First-principles data

When Ca6N2SbAs [Fm-3m] is calculated with PET-OMat-S (machine-learned potential), the mean atomic volume is 22.4 Å³ per atom.
We ran Stillinger-Weber (force field) on Zn3S2Se [P3m1] (+2% biaxial strain in the (0001) plane) and found that its mean atomic volume is 21.3 Å³ per atom.
When VO2 (vanadium(IV) oxide) [Pmc21] (on the lattice of MnO2) is calculated with GGA-PBE, the net spin moment is 0.01 μ_B/atom.
When Ca4CI4 [I4/mmm] is calculated with PET-MAD-S 1.6+D3(BJ) (machine-learned potential), the frequency of the lowest Γ-point optical mode (negative values denote imaginary frequencies) is 61.93 1/cm.